Simulation summary

CaNb2O6 (space group P-3) by r2SCAN+U -> static ε$_{r}$ 20.1; vs experiment: CaNb2O6 (Pbcn): static permittivity 22.8 (298 K, component 11, at 5-500 kHz)
In$_{11}$HfSn$_{4}$O$_{24}$ (space group No. 5), wavelength: 633, thickness: 10 by r2SCAN+rVV10, from the optical spectrum -> intraband plasma frequency 1.21 eV
HfWRe2N6 (space group C2221) by r2SCAN meta-GGA -> bulk elastic modulus 254 GPa
CoSn3F3 (space group Pm-3m) by r2SCAN+rVV10 -> theoretical minimum direct energy gap 1.17 eV
MnAlSi (space group No. 123) by r2SCAN+rVV10 -> average volume per atom 11.8 Å3/atom
NiPtPb$_{2}$ (space group No. 164) by r2SCAN meta-GGA -> modulus of rigidity (G) 40 GPa, Young's modulus 105 GPa
GeV2O6 (space group C2/m), temperature: 300 by Boltzmann equation in PET-OMat, on a structure that the potential relaxed and DFT didn't (remark: without scattering by spins) -> κ$_{L}$ along b at 300 K (BTE, MLIP) 22.21 W m-1 K-1, κ$_{ph}$ ∥ c (300 K, BTE, ML potential) 11.66 W m-1 K-1
Mg$_{4}$RhCu (space group No. 125), spin-orbit: if heavy by r2SCAN meta-GGA -> r2SCAN resistivity of a square wire of width 8 nm at 300 K, including any spin-orbit correction 33.6 μΩ-cm